Computed values

amorphous In-Ga oxide (In:Ga = 3:1), O atom (bonded to 3 In and 1 Ga; 3.01 Å from the defect) at an O vacancy holding one H (charge +1; as H on metal; the missing O was bonded to 4 In; nearest metals In at 2.2 Å, In at 2.3 Å, In at 2.3 Å, In at 2.4 Å and In at 3.6 Å) by HSE06 on r2SCAN geometries (remark: such values missed their lab check; a learned potential made the glass) → nuclear quadrupole coupling constant C_Q of ¹⁷O -3.01 MHz
amorphous mixed oxide of indium, gallium and zinc in the atomic proportions 1:2:1, O atom (bonded to 1 Ga and 3 Zn at 1.85 to 2.21 Å), quenched structure 8, no defects by LAK on r2SCAN geometries (remark: such values missed their lab check; a learned potential made the glass) → nuclear quadrupole coupling constant C_Q of ¹⁷O -2.76 MHz
amorphous ternary oxide containing indium and gallium in a mole ratio of 1 to 5, O atom (bonded to 3 Ga; 2.57 Å from the defect) at an O vacancy holding one H (charge -1; as H on metal; the missing O was bonded to 3 Ga; nearest metals Ga at 2.0 Å, Ga at 2.2 Å, Ga at 2.2 Å, Ga at 3.4 Å and In at 3.5 Å) by LAK on r2SCAN geometries (remark: such values missed their lab check; a learned potential made the glass; it may ionize in a larger cell; metals trap two of the electrons, and in HSE06 such forms are almost never as stable as charge +1) → nuclear quadrupole coupling constant C_Q of ¹⁷O 5.75 MHz
non-crystalline In2O3, O atom (bonded to 3 In; 3.06 Å from the defect) at an O vacancy (charge 0; the missing O was bonded to 4 In; nearest metals In at 1.9 Å, In at 2.1 Å, In at 2.3 Å, In at 2.8 Å and In at 3.9 Å) by HSE06 on r2SCAN geometries (remark: such values missed their lab check; a learned potential made the glass; the structure isn't a minimum in HSE06; it may ionize in a larger cell) → nuclear quadrupole coupling constant C_Q of ¹⁷O 4.28 MHz
amorphous ternary oxide containing indium and zinc in a mole ratio of 2 to 1, O atom (bonded to 3 In; to 4 In without the defect; 2.46 Å from the defect) at an O vacancy holding one H (charge -1; as H on metal; the missing O was bonded to 4 In; nearest metals In at 2.0 Å, In at 2.2 Å, In at 2.3 Å, In at 2.6 Å and Zn at 3.5 Å) by HSE06 on r2SCAN geometries (remark: such values missed their lab check; a learned potential made the glass; it may ionize in a larger cell; metals trap two of the electrons, and in HSE06 such forms are almost never as stable as charge +1) → nuclear quadrupole coupling constant C_Q of ¹⁷O 4.72 MHz
amorphous In-Ga-Zn oxide (In:Ga:Zn = 1:4:1), O atom (bonded to 2 In and 1 Ga; 2.75 Å from the defect) at an O vacancy holding one H (charge -1; as H on metal; the missing O was bonded to 1 In and 2 Ga; nearest metals In at 1.7 Å, Ga at 1.9 Å, Ga at 1.9 Å, Ga at 3.2 Å and Ga at 3.6 Å) by DFT (r2SCAN) (remark: such values missed their lab check; a learned potential made the glass; metals trap two of the electrons, and in HSE06 such forms are almost never as stable as charge +1) → nuclear quadrupole coupling constant C_Q of ¹⁷O 6.15 MHz, asymmetry ηQ of the quadrupole coupling tensor 0.33
amorphous ternary oxide containing indium and gallium in a mole ratio of 2 to 1, O atom (bonded to 3 In and 1 Ga at 2.03 to 2.28 Å), quenched structure 3, no defects by r2SCAN with semicore states (remark: such values missed their lab check; a learned potential made the glass) → nuclear quadrupole coupling constant C_Q of ¹⁷O -1.89 MHz
amorphous InGaZnO4 cooled from the melt at 3 K/ps, O atom (bonded to 3 In and 1 Ga; to 2 In and 1 Ga without the defect; 2.58 Å from the defect) at an O vacancy with one H 4.4 Å away (charge +1; as H on metal; the missing O was bonded to 2 Ga and 1 Zn; the metals nearest to the vacant site are Ga at 1.8 Å, Ga at 2.0 Å, Zn at 2.7 Å, Zn at 2.9 Å and Zn at 3.2 Å) by DFT (r2SCAN) (remark: such values missed their lab check; a learned potential made the glass) → nuclear quadrupole coupling constant C_Q of ¹⁷O 3.33 MHz, asymmetry ηQ of the quadrupole coupling tensor 0.77
amorphous ternary oxide containing gallium and zinc in a mole ratio of 2 to 1, O atom (bonded to 2 Ga and 1 Zn; 3.63 Å from the defect) at interstitial H (charge -1; as H on metal; nearest metals Ga at 1.6 Å, Ga at 2.7 Å, Zn at 3.0 Å, Zn at 3.0 Å and Ga at 3.1 Å) by LAK on r2SCAN geometries (remark: such values missed their lab check; a learned potential made the glass; usually not the lowest form at this charge) → nuclear quadrupole coupling constant C_Q of ¹⁷O 4.04 MHz
amorphous ternary oxide containing gallium and zinc in a mole ratio of 5 to 1, O atom (bonded to 3 Ga; 2.52 Å from the defect) at interstitial H (charge -1; as H on metal; nearest metals Ga at 1.7 Å, Ga at 1.8 Å, Ga at 2.8 Å, Ga at 3.0 Å and Ga at 3.6 Å) by HSE06 on r2SCAN geometries (remark: such values missed their lab check; a learned potential made the glass; usually not the lowest form at this charge; includes a lasting rearrangement of the glass) → nuclear quadrupole coupling constant C_Q of ¹⁷O 5.46 MHz
non-crystalline Ga2O3, O atom (bonded to 3 Ga at 1.85 to 1.92 Å) (the lower in coupling of 2 such), quenched structure 6, no defects by LAK on r2SCAN geometries (remark: such values missed their lab check; a learned potential made the glass) → nuclear quadrupole coupling constant C_Q of ¹⁷O 5.11 MHz
amorphous ternary oxide containing indium and zinc in a mole ratio of 1 to 2, O atom (bonded to 1 In and 3 Zn; 3.96 Å from the defect) at interstitial H (charge +1; as a hydroxyl; nearest metals Zn at 2.4 Å, Zn at 2.5 Å, Zn at 2.6 Å, In at 2.7 Å and Zn at 3.0 Å) by DFT (r2SCAN) (remark: such values missed their lab check; a learned potential made the glass) → nuclear quadrupole coupling constant C_Q of ¹⁷O 2.63 MHz, asymmetry ηQ of the quadrupole coupling tensor 0.79
amorphous ternary oxide containing indium and gallium in a mole ratio of 1 to 1, O atom (bonded to 2 In and 1 Ga; 2.53 Å from the defect) at interstitial H (charge -1; as H on metal; nearest metals In at 1.7 Å, Ga at 2.7 Å, In at 2.8 Å, Ga at 2.8 Å and Ga at 3.4 Å) by DFT (r2SCAN) (remark: such values missed their lab check; a learned potential made the glass; usually not the lowest form at this charge) → nuclear quadrupole coupling constant C_Q of ¹⁷O 5.25 MHz, asymmetry ηQ of the quadrupole coupling tensor 0.80
amorphous In-Ga oxide (In:Ga = 1:2), O atom (bonded to 2 Ga; 3.40 Å from the defect) at an O vacancy holding one H (charge -1; as H on metal; the missing O was bonded to 3 Ga; nearest metals Ga at 1.9 Å, Ga at 2.2 Å, Ga at 2.5 Å, Ga at 2.5 Å and Ga at 2.9 Å) by DFT (r2SCAN) (remark: such values missed their lab check; a learned potential made the glass; metals trap two of the electrons, and in HSE06 such forms are almost never as stable as charge +1; includes a lasting rearrangement of the glass) → nuclear quadrupole coupling constant C_Q of ¹⁷O -6.37 MHz, asymmetry ηQ of the quadrupole coupling tensor 0.12
amorphous ternary oxide containing gallium and zinc in a mole ratio of 1 to 5, O atom (bonded to 1 Ga and 3 Zn; 3.80 Å from the defect) at interstitial H (charge -1; as a hydroxyl; nearest metals Zn at 2.5 Å, Zn at 2.5 Å, Zn at 2.8 Å, Zn at 2.9 Å and Ga at 3.0 Å) by HSE06 on r2SCAN geometries (remark: such values missed their lab check; a learned potential made the glass; metals trap two of the electrons, and in HSE06 such forms are almost never as stable as charge +1; includes a lasting rearrangement of the glass) → nuclear quadrupole coupling constant C_Q of ¹⁷O -3.00 MHz
amorphous mixed oxide of indium, gallium and zinc in the atomic proportions 2:1:3, O atom (bonded to 2 In and 2 Zn; 3.07 Å from the defect) at an O vacancy holding two H (charge +2; as one H on metal and a hydroxyl; the missing O was bonded to 1 Ga and 3 Zn; nearest metals Zn at 1.9 Å, Zn at 2.0 Å, Zn at 2.3 Å, Ga at 3.1 Å and Zn at 3.4 Å) by HSE06 on r2SCAN geometries (remark: such values missed their lab check; a learned potential made the glass) → nuclear quadrupole coupling constant C_Q of ¹⁷O 3.02 MHz
amorphous mixed oxide of indium, gallium and zinc in the atomic proportions 2:3:1, O atom (bonded to 3 Ga; 3.62 Å from the defect) at interstitial H (charge -1; as H on metal; nearest metals In at 1.9 Å, In at 2.0 Å, Ga at 3.0 Å, Ga at 3.2 Å and In at 3.4 Å) by HSE06 on r2SCAN geometries (remark: such values missed their lab check; a learned potential made the glass; the structure isn't a minimum in HSE06; usually not the lowest form at this charge) → nuclear quadrupole coupling constant C_Q of ¹⁷O 6.01 MHz
amorphous mixed oxide of indium, gallium and zinc in the atomic proportions 1:1:4, O atom (bonded to 2 In and 2 Zn at 2.00 to 2.37 Å), quenched structure 6, no defects by LAK on r2SCAN geometries (remark: such values missed their lab check; a learned potential made the glass) → nuclear quadrupole coupling constant C_Q of ¹⁷O 2.62 MHz
amorphous mixed oxide of indium, gallium and zinc in the atomic proportions 4:1:1, O atom (bonded to 3 In and 1 Zn; 3.93 Å from the defect) at interstitial H (charge -1; as a hydroxyl; nearest metals Zn at 2.4 Å, In at 2.6 Å, In at 2.7 Å, In at 3.0 Å and In at 3.3 Å) by LAK on r2SCAN geometries (remark: such values missed their lab check; a learned potential made the glass; metals trap two of the electrons, and in HSE06 such forms are almost never as stable as charge +1; includes a lasting rearrangement of the glass) → nuclear quadrupole coupling constant C_Q of ¹⁷O 3.23 MHz
amorphous mixed oxide of indium, gallium and zinc in the atomic proportions 5:1:6, O atom (bonded to 3 In and 1 Ga; 3.88 Å from the defect) at interstitial H (charge -1; as H on metal; nearest metals Zn at 1.6 Å, In at 2.0 Å, Zn at 2.4 Å, Zn at 2.6 Å and Zn at 3.2 Å) by LAK on r2SCAN geometries (remark: such values missed their lab check; a learned potential made the glass; usually not the lowest form at this charge; includes a lasting rearrangement of the glass) → nuclear quadrupole coupling constant C_Q of ¹⁷O 1.87 MHz
amorphous mixed oxide of indium, gallium and zinc in the atomic proportions 3:2:1, O atom (bonded to 1 In and 2 Ga; 2.66 Å from the defect) at an O vacancy holding one H (charge +1; as H on metal; the missing O was bonded to 1 In, 1 Ga and 2 Zn; nearest metals In at 2.0 Å, Zn at 2.1 Å, Zn at 2.3 Å, Ga at 2.5 Å and In at 3.6 Å) by DFT (r2SCAN) (remark: such values missed their lab check; a learned potential made the glass; includes a lasting rearrangement of the glass; the sign means little, as η is near 1) → nuclear quadrupole coupling constant C_Q of ¹⁷O 4.91 MHz, asymmetry ηQ of the quadrupole coupling tensor 0.98
amorphous mixed oxide of indium, gallium and zinc in the atomic proportions 3:1:1, O atom (bonded to 1 In and 3 Ga at 1.91 to 2.33 Å), quenched structure 8, no defects by r2SCAN with semicore states (remark: such values missed their lab check; a learned potential made the glass) → nuclear quadrupole coupling constant C_Q of ¹⁷O 3.32 MHz
amorphous mixed oxide of indium, gallium and zinc in the atomic proportions 2:1:2, O atom (bonded to 3 In and 1 Zn; 3.79 Å from the defect) at an O vacancy holding one H (charge +1; as H on metal; the missing O was bonded to 2 Ga and 1 Zn; nearest metals Ga at 1.7 Å, Zn at 2.1 Å, Ga at 2.8 Å, Zn at 2.9 Å and In at 3.4 Å) by HSE06 on r2SCAN geometries (remark: such values missed their lab check; a learned potential made the glass; includes a lasting rearrangement of the glass) → nuclear quadrupole coupling constant C_Q of ¹⁷O -2.47 MHz
amorphous mixed oxide of indium, gallium and zinc in the atomic proportions 1:3:6, O atom (bonded to 1 In, 1 Ga and 1 Zn; 2.70 Å from the defect) at interstitial H (charge -1; as H on metal; nearest metals Zn at 1.7 Å, Ga at 1.9 Å, Ga at 2.8 Å, In at 2.8 Å and Zn at 2.9 Å) by HSE06 on r2SCAN geometries (remark: such values missed their lab check; a learned potential made the glass; usually not the lowest form at this charge) → nuclear quadrupole coupling constant C_Q of ¹⁷O 3.81 MHz